Calculated properties

Ti2RhAl3 (space group P3m1, #156) was studied in MS0, where its energy of formation equals -0.37 eV/atom.